gallium arsenide(110) surface, 14.1 Å thick | PBEsol | electron affinity (EA): 4.23 eV [experiment: electron affinity 4.07 eV (single crystal, (110) face, photoelectric threshold minus gap)]
tetragonal In$_{2}$Au$_{4}$Rb(101) surface (No. 140), 12.1 Å thick | PBEsol | average nearest-neighbor distance: 2.819 Å | z$_{max}$ − z$_{min}$ of the slab's atomic positions: 11.71 Å | smallest interatomic separation: 2.711 Å
Al3PAsSb (P3m1), (11-20) surface, 8.2 Å film | PBE | surface formation energy: 0.58 J/m²
triclinic SbI$_{3}$Cl$_{3}$F$_{5}$ (No. 1) | PBE+D3(BJ) (remark: doubtful) | length of lattice vector a: 6.279 Å | lattice parameter b: 6.343 Å | cell parameter along the c axis: 8.146 Å
W3TiSi2C6 (P31m) | r2SCAN | density ρ: 8.330 g/cc | average nearest-neighbor distance: 1.949 Å | length of lattice vector a: 5.548 Å | cell parameter along the c axis: 5.441 Å | mean interatomic distance between silicon and its 4 nearest neighbouring atoms: 1.876 Å | mean interatomic distance between titanium and its 4 nearest neighbouring atoms: 2.093 Å
boron arsenide, thin (110)-oriented layer, ≈14-Å-thick layer | PBEsol | ionisation energy: 5.10 eV
tetragonal Ag$_{3}$Cl$_{2}$F (No. 139) | PBEsol | m$_{e}$*: 0.31 m_e
orthorhombic titanium monosilicide(100) surface (No. 65), 3.6 Å thick | BLYP | electron work function: 3.02 eV